DFT results

When Rb2TaPo3O12 in R-3m is calculated with r2SCAN meta-GGA, the unscreened plasma energy of free electrons is 1.60 eV, the least unscreened plasma energy over polarisations is 1.52 eV, the lowest plasmon is 21.53 eV, the interband onset is 0.58 eV, the sunlight absorbed by an opaque piece is 83 % and the daylight through a 10 nm film is 77 %. We ran r2SCAN meta-GGA on SrGeSeO6 in P312 and found that its electron density of states mass is 0.60 m_e, its effective density of conduction states at 300 K is 1.2e+19 per cm³, its distance to the next conduction band is 3.01 eV, its hole mass is 8.0 m_e, its hole density of states mass is 21 m_e and its effective density of valence states at 300 K is 2.4e+21 per cm³. When Zr3Ni2Cu4 in P-62m is calculated with r2SCAN meta-GGA, the quadrupole coupling size (Ni) is 23.9 MHz and the highest NQR line (Ni) is 12.0 MHz. When YbPtIn in P-62m is calculated with r2SCAN meta-GGA, the states at the Fermi level per eV per atom of its element (Yb 5d) is 0.47, the states at the Fermi level per eV per atom of its element (Yb 4f) is 1.14, the states at the Fermi level per eV per atom of its element (Pt 5d) is 0.24, the states at the Fermi level per eV per atom of its element (In 5s) is 0.045 and the states at the Fermi level per eV per atom of its element (In 5p) is 0.59. When HoRhIn in P-62m is calculated with r2SCAN meta-GGA, the elastic constant (C11) is 149 GPa, the elastic constant (C12) is 97.9 GPa, the elastic constant (C13) is 93.2 GPa, the elastic constant (C33) is 127 GPa and the elastic constant (C44) is 46.2 GPa. We ran r2SCAN meta-GGA on ThIrAl in P-62m (remark: metallic, and in good metals electrons carry most of the heat) and found that its bulk over shear modulus is 2.70, its longitudinal sound speed is 4.13 km/s, its transverse sound speed is 2.06 km/s, its mean sound speed is 2.31 km/s, its Debye temperature is 250 K and its minimum lattice thermal conductivity is 0.61 W/(m K). When Hf4Zr5 in I4/mmm is calculated with r2SCAN meta-GGA, the electrons per atom (filled shells, Hf 5d) is 3.0, the band centre from the Fermi level (filled shells, Hf 5d) is -1.46 eV, the electrons per atom (filled shells, Zr 4d) is 3.1 and the band centre from the Fermi level (filled shells, Zr 4d) is -1.41 eV. When GaBi in Cmcm is calculated with r2SCAN+rVV10, the absorption of a small sphere in water (400 to 700 nm) is 5.6 μm²/μm³ and the absorption of a small sphere in water (700 to 1350 nm) is 1.3 μm²/μm³.